DFT results

Task: estimate the SevenNet-0 (machine-learned potential) result for TiSSe in P3m1 (remark: doubtful: it includes the strain energy of another functional's geometry).
Answer: ΔEf -1.20 eV atom⁻¹